{"compound": "ordered Cs0.5Rb0.5CdP", "space_group": "P4mm", "method": "rev-vdW-DF2", "volume [A^3/atom]": 29.1}
{"compound": "RuCuAl2", "space_group": "R3m", "system": "on the lattice of AgCuAl2", "method": "DFT-PBEsol", "intrinsic resistivity at 300 K [uOhm cm]": 34.9}
{"compound": "Ag2Zn", "space_group": "I4/mmm", "system": "+2.4% biaxial strain in the (100) plane, other dimensions held", "method": "optB88-vdW", "remark": "doubtful: the differences between the cells may be largely numerical noise or rounding", "lowest optical phonon frequency at Γ (imaginary shown as negative) [cm⁻¹]": 68.91}
{"compound": "YZnGa2", "space_group": "P4/mmm", "method": "DFT-HSE06", "remark": "without LO-TO splitting", "ω_max(Γ) [cm⁻¹]": 212}
{"compound": "V2MoRu", "space_group": "Fm-3m", "method": "DFT-r2SCAN", "volume [A^3/atom]": 13.8}
{"compound": "TaRhCu4", "space_group": "F-43m", "method": "DFT-PBEsol", "volume [A^3/atom]": 12.4}
{"compound": "CuHg2GaSe4", "space_group": "I-4", "method": "DFT-r2SCAN", "remark": "without LO-TO splitting", "ω_max(Γ) [cm⁻¹]": 239}
{"compound": "Ti3IrGa5", "space_group": "P-62m", "method": "PET-OMat-S (machine-learned potential)", "volume [A^3/atom]": 16.1}
{"compound": "Au3TaTe4", "space_group": "P-43m", "method": "PET-OMat-S (machine-learned potential)", "remark": "without LO-TO splitting", "ω_max(Γ) [cm⁻¹]": 183}
{"compound": "SnPt2SSe5", "space_group": "P3m1", "method": "DFT-HSE06", "calculated minimum direct band gap [eV]": 1.386}
{"compound": "Cs2ZnCl3F2", "space_group": "Amm2", "method": "DFT-r2SCAN", "volume [A^3/atom]": 27.3}
{"compound": "GaSe2", "space_group": "P1", "method": "DFT-HSE06", "calculated E_g [eV]": 1.43}
{"compound": "Mg3Zr2TiN6", "space_group": "C2/m", "method": "BLYP", "remark": "doubtful", "m_e* [m0]": 0.44}
{"compound": "WPd2Ag", "space_group": "P4/mmm", "system": "+0.75% biaxial strain in the (001) plane", "method": "MACE-MPA-0 (machine-learned potential)", "strain energy E_s [meV per atom]": 1.407, "mean in-plane normal stress in the tension-positive convention [GPa]": 1.857}
{"compound": "Nb6VZn", "space_group": "I4/mmm", "method": "r²SCAN+SOC", "volume [A^3/atom]": 17.1}
{"compound": "LaAlCl6", "space_group": "Fm-3m", "method": "LAK", "volume [A^3/atom]": 33.3}
{"compound": "ZnAl2SnSb4", "space_group": "I-42m", "method": "DFT-PBEsol", "calculated E_g [eV]": 0.32}
{"compound": "TaNi3", "space_group": "Fmmm", "method": "DFT-PBEsol", "Debye temperature (elastic) [K]": 425.2}
{"compound": "BaSr3Pd", "space_group": "Pm-3m", "method": "PET-OMAD-S (machine-learned potential)", "incompressibility [GPa]": 20}
{"compound": "In3Al3P2Sb4", "space_group": "P3m1", "system": "at 1.5 GPa", "method": "optB88-vdW", "volume [A^3/atom]": 28.9}
{"compound": "LaIr2Al2B", "space_group": "P4/mmm", "method": "DFT-r2SCAN", "formation energy from the elements [eV atom⁻¹]": -0.74}
{"compound": "TaNbN2", "space_group": "Fmmm", "method": "r²SCAN+SOC", "formation energy from the elements [eV atom⁻¹]": -0.79}
{"compound": "Ti3NbRu4", "space_group": "P4/mmm", "method": "PET-OMat-S (machine-learned potential)", "formation energy from the elements [eV atom⁻¹]": -0.61}
{"compound": "AgAuIn2S4", "space_group": "I-4", "method": "DFT-PBEsol", "formation energy from the elements [eV atom⁻¹]": -0.37}
{"compound": "Mg5ZnTe2SSe3", "space_group": "P1", "method": "GLLB-SC", "orientationally averaged effective hole mass (harmonic average) [m0]": 0.994}
{"compound": "ordered K0.5Na0.5CuTe", "space_group": "C2/m", "method": "DD-r²SCANH", "calculated E_g [eV]": 1.87}
{"compound": "gamma TiAl", "method": "DFT-r2SCAN", "remark": "without LO-TO splitting", "ω_max(Γ) [cm⁻¹]": 331}
{"compound": "Zr2MoIn", "space_group": "P4/mmm", "method": "DFT-r2SCAN", "in-plane ρ_0 × λ (⊥ c) [10⁻¹⁶ Ω m²]": 14.16, "c-axis resistivity scaling figure of merit (ρ_0λ) [10⁻¹⁶ Ω m²]": 21.76}
{"compound": "KBaAs", "space_group": "F-43m", "method": "DFT-PBEsol", "Hill-averaged Poisson ratio": 0.298, "longitudinal sound velocity v_l (polycrystalline) [km/s]": 3.303, "transverse sound velocity v_t of the polycrystalline aggregate [km/s]": 1.773, "Debye temperature (elastic) [K]": 175.1}
{"compound": "SnGe3C2", "space_group": "Cm", "system": "at 8 GPa", "method": "DFT-r2SCAN", "cell parameter a [Å]": 11.73, "b-axis lattice constant [Å]": 3.250, "c [Å]": 5.273, "theoretical density [g/cm^3]": 6.489, "mean nearest-neighbour distance [Å]": 1.872, "shortest Ge–neighbor distance in the first coordination shell [Å]": 1.981}
{"compound": "MgP", "space_group": "I4/mmm", "method": "DFT-r2SCAN", "theoretical density [g/cm^3]": 1.908, "mean nearest-neighbour distance [Å]": 2.394, "cell parameter a [Å]": 4.560, "c [Å]": 9.257, "mean distance between the magnesium site and the 7 closest atoms [Å]": 2.857}
{"compound": "K2NaAuF6", "space_group": "Fm-3m", "method": "DFT-r2SCAN", "remark": "doubtful: a missing or small moment may come from starting with too little spin, or none", "lowest optical phonon frequency at Γ (imaginary shown as negative) [cm⁻¹]": -261.9}